Calculated properties

compound & functional & remark & result \\
\hline
Cu (110) (Fm-3m) on a HfO$_2$ (101) (P4$_2$/nmc) substrate, lattice match 3 & r²SCAN+rVV10 & this method failed a lab check: work of separation & work of separation 1.05 J/m² \\
YRh$_2$ (100) (Fd-3m) on a CrB$_4$ (101) (Pnnm) substrate & r²SCAN+rVV10 & - & work of separation 3.78 J/m²; shortest distance across 2.07 Å; contact potential -1.04 eV \\